Calculated properties

Formula & Symmetry & Case & Method & Remark & top zone-centre optical mode [cm⁻¹] \\
\hline
In2Al3PAs4 & Imm2 & +3% biaxial strain in the (001) plane & PBEsol & without LO-TO splitting & 372 \\